First-principles data

the reaction Rh(C2H4)2(acac)(g) + 3/4 CH3OH(g) → Rh(s) + 2 C2H4(g) + 3/2 C2H2(g) + 11/4 CO(g) + 7/2 H2(g), acac: acetylacetonate | ωB97M(2) with measured sublimation enthalpies (remark: the same calculation in ωB97M-V missed its lab check) | change in enthalpy on reaction, ΔH, at 298 K: 6.05 eV
net ALD reaction MoCl₅(g) + 5/4 N₂H₄(g) → Mo(s) + 5 HCl(g) + 5/4 N₂(g) | CCSD(T) with measured sublimation enthalpies | change in enthalpy on reaction, ΔH, at 298 K: -2.24 eV
the reaction 1/2 [RuCl2(CO)3]2(g) + 1/2 Si2H6(g) → Ru(s) + SiCl2(g) + 3 CO(g) + 3/2 H2(g) | ωB97M(2) with measured sublimation enthalpies (remark: the same calculation in ωB97M-V missed its lab check) | change in enthalpy on reaction, ΔH, at 298 K: 2.38 eV
reaction IrCp(CO)2(g) + 2 H2O(g) → Ir(s) + 3/4 CpH(g) + 3/4 CO2(g) + 5/2 CO(g) + 9/4 H2(g) | ωB97M-V with measured sublimation enthalpies (remark: this method missed its lab check) | change in enthalpy on reaction, ΔH, at 298 K: 1.81 eV
reaction NiCp(NO)(g) + 5 SiH2Cl2(g) → NiSi2(s) + CpH(g) + 3 SiCl2(g) + 4 HCl(g) + NH3(g) + H2O(g) | ωB97M-V with measured sublimation enthalpies and rev-vdW-DF2's formation energy of the solid (remark: this method missed its lab check) | change in enthalpy on reaction, ΔH, at 298 K: 1.63 eV